Computed values

Crystal, Space group, Theory, Result
SbF5, C2/c, HSE06, calculated direct gap E_g^dir 6.34 eV; calculated band gap in the presence of spin-orbit coupling 6.33 eV; calculated lowest direct bandgap including spin-orbit interaction 6.35 eV
NiP2S6, C2, HSE06, calculated direct gap E_g^dir 1.10 eV; calculated band gap in the presence of spin-orbit coupling 0.98 eV
sodium chromium oxide (Na2Cr2O7), P-1, HSE06, calculated direct gap E_g^dir 4.10 eV; calculated band gap in the presence of spin-orbit coupling 4.03 eV
Rb2MgU2Te6, C2/m, HSE06, calculated direct gap E_g^dir 1.91 eV